DFT (r2SCAN) predicts that KO₃Pa [Pm-3m] has a magnetization M of 0.00 Bohr magnetons per atom.
the study of doping limits (r2SCAN, against HSE06's band edges) gives O₄TbV [I4₁/amd] a CBM energy minus n-type Fermi-level pinning energy of -0.99 eV, a p-type Fermi level limit above E_v of 0.91 eV and a minimum of the electron and hole doping limits of -0.99 eV.
r2SCAN+rVV10 gives Br₄ClK₅ [R-3m] a bulk modulus B_0 of 18 GPa.
hybrid DFT (HSE06) predicts that Hg₂Se₃Zn [Cc] has a calculated smallest valence-to-conduction band separation at the same k-point of 0.58 eV and a calculated band gap including spin-orbit coupling of 0.46 eV.
an optimally tuned hybrid (PBE-based) predicts that YScO3 [Ibca] has a short-range HFX fraction α_SR (tuned) of 26.4 % and a quadratic spread of the Wannier function used to tune the functional of 1.16 Å².
DFT (r2SCAN) gives a CuLa₃Se₇Si(10-12) slab [P6₃] a γ_surf of 0.62 J/m2.
DFT (PBEsol) gives BNiV [Pnma] a volume per atom of 9.3 Å^3/atom.
r2SCAN+U predicts that Fe₄Ni₃O₂₄P₆ [P-1] has a bulk modulus B_0 of 119 GPa.
r2SCAN+U gives MnO₆TeZn [P-31c] a formation enthalpy of -1.53 eV atom⁻¹.
DFT (r2SCAN) gives a BCo₂Fe(210) slab [Pnma] a γ_surf of 2.74 J/m2.
DFT (r2SCAN) gives CuNiTh [Pmma] a volume per atom of 18.7 Å^3/atom.
r2SCAN+rVV10 gives orthorhombic FeSi₂ a bulk modulus B_0 of 200 GPa. Experiment gives it a bulk modulus of 243.5 GPa.
DD-r2SCANH with spin-orbit coupling predicts that Ba₂CdSe₃ [Pnma] has a calculated E_g of 3.01 eV.
r2SCAN+rVV10 gives AuGaTi₆ [Pm-3] an equilibrium crystal shape (ECS) elongation of 1, a flatness of the equilibrium crystal shape of 1, a Wulff-shape surface energy Σγ_hkl A_hkl/ΣA_hkl of 2.28 J/m2, a formation energy of a 5 nm nanoparticle of -0.091 eV atom⁻¹ and a sphericity Ψ of the equilibrium particle shape of 0.98.
r2SCAN+rVV10, without spin-orbit coupling, averaged at 300 K, over all directions predicts that BiS₃Sc [R3c] has a direction-averaged hole mass of 1.01 m₀.
DFT (r2SCAN) gives interstitial Li in CdZn4Te4S [Imm2] (remark: may include the filling of a band) a binding energy for single-Li insertion of -0.42 eV and an insertion voltage for a single Li atom of -0.42 V.